eta-AuSn4(010) (space group Ccce), 17.6 Å thick film / vdW-DF-C09 (remark: doubtful) / density of states N(E) averaged over approximately EF ± 0.2 eV: 0.524 states/eV per atom
PdZrAs2, (100)-oriented slab, ~8 Å thick, indexed on the ordered crystal's axes / WC / density of states N(E) averaged over approximately EF ± 0.2 eV: 0.673 states/eV per atom
AgAl6(101) (space group I4/mmm), 8.6 Å thick film / DFT (LDA) / density of states N(E) averaged over approximately EF ± 0.2 eV: 0.411 states/eV per atom
NbWMo4(100) (space group Cmm2), 9.5 Å thick film / mBEEF / density of states N(E) averaged over approximately EF ± 0.2 eV: 0.813 states/eV per atom
BaIrCu(100) (space group C2/m), 15.9 Å thick film / DFT-HSE06 / density of states N(E) averaged over approximately EF ± 0.2 eV: 0.262 states/eV per atom
TaNb4CN4(110) (space group I4mm), 4.4 Å thick film / DFT-r2SCAN / density of states N(E) averaged over approximately EF ± 0.2 eV: 0.485 states/eV per atom
CaSc4Zn5(110) (space group P4/mmm), 9.5 Å thick film / BEEF-vdW / density of states N(E) averaged over approximately EF ± 0.2 eV: 1.017 states/eV per atom
La4Br5Cl (space group C2/m) / WC / density of states N(E) averaged over approximately EF ± 0.2 eV: 0.460 states/eV per atom